Compound  Space group  Method  Remark  Mean electron effective mass [m_e]
HfPtSi  F-43m  MGGAC  -  0.99
Hg1 S2 Se1 Zn2  Imm2  r²SCAN  -  0.12
indium aluminum antimonide (In₄AlSb₅)  I4̄  r²SCAN  -  0.03
Ca1 O6 Pb1 Sn1 Sr1  Pc  r²SCAN  -  0.48
RbLi2AsBr6  R-3  r2SCAN+SOC  -  1.26
calcium gold nitride (Ca₂AuN)  R3̄m  PBEsol  doubtful  0.13
Ca2Sc2O5  P4/mmm  BLYP  -  0.80
Ca4 Cl1 I1 N2  R3̄m  GAM  doubtful  0.68
mercury thallium tin bromide (HgTl₂SnBr₄)  C2/m  PBEsol  -  0.29
Ag1 In1 S4 Si1  I4̄  r²SCAN  -  0.31
strontium calcium telluride (SrCaTe₆)  P4̄  PBEsol  -  0.17
scandium zirconium tantalum oxide (ScZrTaO₆)  P4₂nm  LMBJ  doubtful  0.99